Calculated properties

Crystal; System; Method; Lowest of the three vibrational frequencies of B (host atoms fixed) [cm⁻¹]; B local vibrational mode (LVM) frequency, middle of three, host frozen [cm⁻¹]; Highest of the three B normal-mode frequencies in a rigid host [cm⁻¹]
interstitial B in the Pt(111) subsurface; 2.1 B atoms/nm², lowest-energy site within 2.15 Å below the surface; rev-vdW-DF2; 500; 503; 579
subsurface interstitial B under the Si-terminated tetragonal MoSi2(112) surface; 1.2 B atoms/nm², most stable site up to 2.15 Å deep; rev-vdW-DF2; 401; 587; 628